1. ScNiZnAl in F-43m: DFT-r2SCAN density of states within about 0.2 eV of the Fermi energy 0.451 states/eV per atom, mean magnitude of the group velocity on the Fermi surface 4.456 10⁵ m/s, arithmetic mean of the Voigt and Reuss shear moduli 53.72 GPa, Hill-averaged Young's modulus 140.2 GPa, C11 163.0 GPa, C12 97.87 GPa
2. Chevrel-phase Mo₃Te₄, -2% uniaxial deformation along [0001]: TM calculated bandgap energy 0.0 eV; vs measured: unstrained Mo3Te4 (hR15, R-3): band gap = 0 eV (a metal, no gap)